With HSE06 on r2SCAN geometries, we obtain for an O atom (bonded to 4 In; 3.09 Å from the defect) at an O vacancy holding two H (charge 0; as two H on metals; the missing O was bonded to 3 In; nearest metals In at 1.9 Å, In at 2.1 Å, In at 2.1 Å, In at 3.7 Å and In at 3.7 Å) in amorphous In-Ga-O with In:Ga = 3:1 (remark: such values missed their lab check; a learned potential made the glass) a ¹⁷O quadrupole coupling constant (C_Q) of -1.66 MHz.

With DFT-r2SCAN, we obtain for an O atom (bonded to 2 In and 1 Ga; to 1 In and 2 Ga without the defect; 3.38 Å from the defect) at interstitial H (charge -1; as H on metal; nearest metals Zn at 1.6 Å, In at 2.1 Å, Ga at 2.7 Å, In at 2.8 Å and In at 3.3 Å) in non-crystalline In–Ga–Zn oxide with [In]:[Ga]:[Zn] = 2:2:1 (remark: such values missed their lab check; a learned potential made the glass; usually not the lowest form at this charge; includes a lasting rearrangement of the glass) a ¹⁷O quadrupole coupling constant (C_Q) of -4.34 MHz and an asymmetry parameter of the nuclear quadrupole interaction of 0.38.

With DFT-r2SCAN, we obtain for an O atom (bonded to 1 In and 3 Zn; 3.05 Å from the defect) (the lower in coupling of 2 such) at an O vacancy (charge 0; the missing O was bonded to 1 In and 3 Zn; nearest metals Zn at 1.4 Å, Zn at 1.8 Å, In at 2.0 Å, Zn at 2.5 Å and Zn at 3.1 Å) in amorphous In-Zn-O with In:Zn = 1:3 (remark: such values missed their lab check; a learned potential made the glass; the structure isn't a minimum in HSE06) a ¹⁷O quadrupole coupling constant (C_Q) of -1.88 MHz and an asymmetry parameter of the nuclear quadrupole interaction of 0.72.

Calculations on an O atom (bonded to 2 In and 2 Zn; 3.34 Å from the defect) at interstitial H (charge -1; as a hydroxyl; nearest metals Ga at 2.4 Å, Zn at 2.8 Å, In at 2.9 Å, Ga at 3.0 Å and Ga at 3.2 Å) in low-density amorphous structure of InGaZnO4 at 5.24 grams per cubic centimetre with LAK on r2SCAN geometries (remark: such values missed their lab check; a learned potential made the glass; it may ionize in a larger cell; metals trap two of the electrons, and in HSE06 such forms are almost never as stable as charge +1; includes a lasting rearrangement of the glass) yield a ¹⁷O quadrupole coupling constant (C_Q) of 2.34 MHz.

Calculations on an O atom (bonded to 4 In at 2.16 to 2.35 Å) in amorphous In-Zn-O with In:Zn = 1:1 (pristine, quenched model 4) with r2SCAN with semicore states (remark: such values missed their lab check; a learned potential made the glass) yield a ¹⁷O quadrupole coupling constant (C_Q) of 1.81 MHz.

With HSE06 on r2SCAN geometries, we obtain for an O atom (bonded to 2 Ga and 1 Zn at 1.82 to 2.01 Å) in non-crystalline In–Ga–Zn oxide with [In]:[Ga]:[Zn] = 1:3:6 (pristine, quenched model 3) (remark: such values missed their lab check; a learned potential made the glass) a ¹⁷O quadrupole coupling constant (C_Q) of 4.97 MHz.

Calculations on an O atom (bonded to 1 In, 1 Ga and 1 Zn; 3.72 Å from the defect) at interstitial H (charge +1; as a hydroxyl; nearest metals In at 2.5 Å, Zn at 2.7 Å, In at 2.8 Å, Ga at 2.9 Å and In at 3.1 Å) in amorphous In-Ga-Zn oxide (In:Ga:Zn = 2:1:2) with DFT-r2SCAN (remark: such values missed their lab check; a learned potential made the glass) yield a ¹⁷O quadrupole coupling constant (C_Q) of 4.26 MHz and an asymmetry parameter of the nuclear quadrupole interaction of 0.62.

Calculations on an O atom (bonded to 4 In; to 3 In without the defect; 2.35 Å from the defect) at interstitial H (charge -1; as H on metal; nearest metals In at 1.9 Å, In at 1.9 Å, In at 2.1 Å, In at 3.0 Å and In at 3.2 Å) in amorphous In-Zn-O with In:Zn = 5:1 with HSE06 on r2SCAN geometries (remark: such values missed their lab check; a learned potential made the glass; usually not the lowest form at this charge) yield a ¹⁷O quadrupole coupling constant (C_Q) of 1.06 MHz.

With DFT-r2SCAN, we obtain for an O atom (bonded to 2 In, 1 Ga and 1 Zn; 2.76 Å from the defect) at interstitial H (charge -1; as H on metal; nearest metals Zn at 1.7 Å, Ga at 1.9 Å, Zn at 2.6 Å, Ga at 2.9 Å and In at 3.0 Å) in non-crystalline In–Ga–Zn oxide with [In]:[Ga]:[Zn] = 1:2:1 (remark: such values missed their lab check; a learned potential made the glass; usually not the lowest form at this charge; includes a lasting rearrangement of the glass) a ¹⁷O quadrupole coupling constant (C_Q) of -2.12 MHz and an asymmetry parameter of the nuclear quadrupole interaction of 0.76.

With DFT-r2SCAN, we obtain for an O atom (bonded to 2 In, 1 Ga and 1 Zn; 3.83 Å from the defect) at interstitial H (charge -1; as a hydroxyl; nearest metals In at 2.6 Å, In at 2.6 Å, Ga at 2.6 Å, In at 3.0 Å and In at 3.1 Å) in non-crystalline In–Ga–Zn oxide with [In]:[Ga]:[Zn] = 2:1:1 (remark: such values missed their lab check; a learned potential made the glass; it may ionize in a larger cell; metals trap two of the electrons, and in HSE06 such forms are almost never as stable as charge +1; includes a lasting rearrangement of the glass; the sign means little, as η is near 1) a ¹⁷O quadrupole coupling constant (C_Q) of 4.33 MHz and an asymmetry parameter of the nuclear quadrupole interaction of 0.95.

With HSE06 on r2SCAN geometries, we obtain for an O atom (bonded to 3 In and 1 Ga; 2.92 Å from the defect) at an O vacancy holding one H (charge -1; as H on metal; the missing O was bonded to 4 In; nearest metals In at 1.7 Å, In at 1.9 Å, In at 2.2 Å, In at 3.1 Å and In at 3.7 Å) in amorphous In-Ga-Zn oxide (In:Ga:Zn = 10:1:1) (remark: such values missed their lab check; a learned potential made the glass; it may ionize in a larger cell; metals trap two of the electrons, and in HSE06 such forms are almost never as stable as charge +1) a ¹⁷O quadrupole coupling constant (C_Q) of 2.89 MHz.

With LAK on r2SCAN geometries, we obtain for an O atom (bonded to 2 In and 1 Ga at 1.91 to 2.13 Å) in non-crystalline In–Ga–Zn oxide with [In]:[Ga]:[Zn] = 4:1:1 (pristine, quenched model 4) (remark: such values missed their lab check; a learned potential made the glass) a ¹⁷O quadrupole coupling constant (C_Q) of 4.29 MHz.